Computed values

Calculations on a Zn atom (with a share of the trapped electrons; neighbours O at 2.07, 2.09 and 2.11 Å; nearest metal Zn at 2.79 Å; 1.62 Å from the defect) at an O vacancy (charge 0; the missing O was bonded to 1 In and 3 Zn; nearest metals Zn at 1.6 Å, In at 1.7 Å, Zn at 1.8 Å, Zn at 2.8 Å and Zn at 3.3 Å) in amorphous InGaZnO4 with r2SCAN ΔSCF (remark: not checked against measurements; a learned potential made the glass; includes a lasting rearrangement of the glass) yield a Zn 2p core-level shift (CLS) from the mean Zn binding energy in the pristine film of 0.30 eV. With r2SCAN-D4//ωB97X-D3(BJ), we obtain for the gas-phase dissociative ionization e⁻ + HfCpBr3 → HfBr3 + Cp⁺ + 2 e⁻ (remark: not checked against measurements) a thermochemical threshold at 0 K of 12.53 eV. With rev-vdW-DF2, we obtain for an Ir cluster of 6 atoms on the Si(111) surface, each top Si site bearing a single CH3 (best structure from the search, no reaction with the substrate) (remark: the same calculation in r2SCAN+rVV10 missed its lab check; may include a change of the surface itself; an atom lies within the surface; includes the cost of raising sunken adatoms to the surface; a larger cell may hold a lower, longer shape; rests on an intact structure that is metastable against reacting with the surface) an energy gain per atom on clustering of isolated adatoms (positive if clustering is favorable) of 0.57 eV and a ΔE for detaching one adatom to infinite separation on the surface of 1.98 eV. With RPBE//rev-vdW-DF2, we obtain for surface decomposition of CH2CHCHC* to CHCHCHC* + H* on the Si termination of CoSi2(111) an ETS − EIS, with the adsorbed reactant as initial state of 0.64 eV. With B2GP-PLYP-D3(BJ)//ωB97X-D3(BJ), we obtain for the gas-phase dissociative electron attachment e⁻ + GaMe2(SiMe3) → GaMe2⁻ + SiMe3 (remark: not checked against measurements) a thermochemical threshold at 0 K of 2.02 eV. With r2SCAN+rVV10, we obtain for the reaction Ga(tfac)2* + F* → Ga vacancy + GaF(tfac)2(g) (tfac = trifluoroacetylacetonate) at a top Ga atom (originally bonded to 3 F and 2 O) on β-Ga2O3(010) slab with a fluorinated surface holding 11.6 F per nm² (1.37 nm² supercell) (remark: not checked against measurements; a state may be metastable; the surface is metastable, as it has a lower form) an etch product desorption energy of 4.59 eV. With TASK, we obtain for the yttrium ruthenium silicide YRu2Si2 (I4/mmm) (remark: not checked against measurements) a ρ₀λ product along a (constant mean free path approximation) of 16.1 ×10⁻¹⁶ Ω m², a resistivity–mean free path product for transport along c, constant-λ approximation of 10.2 ×10⁻¹⁶ Ω m² and a ρλ averaged over directions at constant λ of 13.5 ×10⁻¹⁶ Ω m². Calculations on *Al(CH3CH(CH2)CH3)3Cl → *Al(CH3CH(CH2)CH3)3 + *Cl on IrAl(110) (Al/Ir termination) with harmonic transition-state theory on rev-vdW-DF2 (remark: this method missed its lab check on barriers; the barrier may be far too high, as the path may not begin at the reactant's lowest pose; only an estimate, as no saddle converged) yield a log10 kb (s⁻¹ per site, unit coverages) at 300 °C of 3.9. Calculations on the electron-attachment-induced cleavage of vapor-phase RuCl3(OH) into neutral RuCl2(OH) and the atomic chlorine anion with B2GP-PLYP-D3(BJ)//ωB97X-D3(BJ) (remark: not checked against measurements; a ground state's spin is unsure) yield a thermochemical threshold at 0 K of -0.79 eV. With DD-PBE0 + transition-state theory with r2SCAN prefactors, we obtain for the V_O-2H complex in a-GaZnO with Ga:Zn = 5:1 (mean across sites) (remark: a learned potential made the glass; not checked against measurements) a lg of the lowest-barrier 2 metal–H → H2 rate in s⁻¹, 0 charge state, 100 °C of -7.0, a lg of the lowest-barrier 2 metal–H → H2 rate in s⁻¹, 0 charge state, 250 °C of -1.3 and a lg of the lowest-barrier 2 metal–H → H2 rate in s⁻¹, 0 charge state, 400 °C of 1.9. With transition-state theory on ωB97M-V//r2SCAN+rVV10 with a CCSD(T) cluster correction, we obtain for the reaction Si3H8(g) + H* → Si2H5* + SiH4(g) (exchange with a surface group; the molecule's Si atom gives one of its own H atoms to the leaving group, and takes the surface's) at a surface Ge atom next to Si on Si(001)-(2×1)-H surface (2.36 nm² supercell) (remark: not checked against measurements) a base-10 logarithm of the rate constant (s⁻¹) at 800 °C, with the adsorbed state as the initial state of 4.0 and a base-10 logarithm of the rate constant (s⁻¹) at 1000 °C, with the adsorbed state as the initial state of 5.4. With r2SCAN meta-GGA, we obtain for F on O's site next to N on O's site in rutile GeO2 (P42/mnm) (charge 0, atom: F with 3 Ge at 1.97 to 2.08 Å and 1 N at 2.49 Å, part of the defect) a ground-state Bader charge of F of -0.78 e.